Calculated properties

Mn<sub>4</sub>PdPtNi<sub>4</sub> (P4/m) was studied in GGA-PBEsol, where its Young's modulus (Hill average) equals 198.8 GPa, its elastic constant C11 equals 271.2 GPa, its elastic constant C12 equals 125.5 GPa, its elastic constant C13 equals 169.4 GPa, its elastic constant C33 equals 225.3 GPa and its elastic constant C44 equals 123.0 GPa.
Within r2SCAN meta-GGA, TaWCo4 (P-3m1) (remark: doubtful: the cells may be in different spin or electronic states, so their differences needn't come from the stated change) is found to have a Young's modulus (Hill average) of 342.3 GPa.
Within GGA-PBEsol, Ti<sub>2</sub>Ag<sub>2</sub>CoCuAl<sub>2</sub> (P-4m2) is found to have a Young's modulus (Hill average) of 99.51 GPa, an elastic constant C11 of 226.2 GPa, an elastic constant C12 of 76.25 GPa, an elastic constant C13 of 136.6 GPa, an elastic constant C33 of 165.0 GPa and an elastic constant C44 of 68.76 GPa.
Fe<sub>3</sub>Pt<sub>4</sub>In (Pmmm) was studied in GGA-PBEsol, where its Young's modulus (Hill average) equals 225.1 GPa, its Poisson's ratio (Hill average) equals 0.322, its longitudinal speed of sound in a polycrystal equals 4.601 km/s, its transverse speed of sound in a polycrystal equals 2.356 km/s and its elastic Debye temperature equals 323.1 K.
Within GGA-PBEsol, Mn<sub>3</sub>ZnGe<sub>2</sub> (P6/mmm) is found to have a Young's modulus (Hill average) of 171.4 GPa, an elastic constant C11 of 158.9 GPa, an elastic constant C12 of 42.59 GPa, an elastic constant C13 of 55.95 GPa, an elastic constant C33 of 280.1 GPa and an elastic constant C44 of 78.64 GPa.
Within HSE06 hybrid DFT, CdGaAlSe<sub>3</sub>Te (P1) (remark: doubtful: the result may have an error that comes from the set-up or the analysis) is found to have a Young's modulus (Hill average) of 50.78 GPa.
Within r2SCAN meta-GGA, TaMoCo4 (P-3m1) (remark: doubtful: the cells may be in different spin or electronic states, so their differences needn't come from the stated change) is found to have a Young's modulus (Hill average) of 209.8 GPa.
Within GGA-PBEsol, Rb3SbTe4 (I-43m) is found to have a Young's modulus (Hill average) of 13.61 GPa, a Poisson's ratio (Hill average) of 0.354, a longitudinal speed of sound in a polycrystal of 2.177 km/s, a transverse speed of sound in a polycrystal of 1.035 km/s and an elastic Debye temperature of 101.9 K.